DFT results

HSE06 ΔSCF on r²SCAN+rVV10 geometries run on dried non-crystalline SiO2 with strained, surface-exposed Si and free OH at an areal density of 1.4 nm⁻², O atom (bonded to H and O; donating an H bond to O) of intact adsorbed H2O2, coverage = 0.69/nm2 (remark: its lab check passed, but had no case like this; one small patch, and a learned potential made the glass; the surface is metastable, as it has a lower form; less sure, as electrons probably drifted into a level that the hole pulls down) finished: O 1s BE (vs. E_vac of the adsorbate-free surface, one-point calibration to experiment) = 540.41 eV, O 1s core-level shift with respect to the substrate line = 2.25 eV